Q: What does r2SCAN+rVV10 give for the lead scandium zirconium nitride Pb<sub>2</sub>Sc<sub>5</sub>Zr<sub>2</sub>N<sub>6</sub> (space group P6<sub>3</sub>/mmc)?
A: The average volume per atom is 14.2 Å3/atom.

Q: What does DFT-r2SCAN give for the thulium nickel zinc carbide Tm<sub>6</sub>Ni<sub>12</sub>Zn<sub>4</sub>C (space group Im-3m) (spin polarization neglected)?
A: The average volume per atom is 14.3 Å3/atom.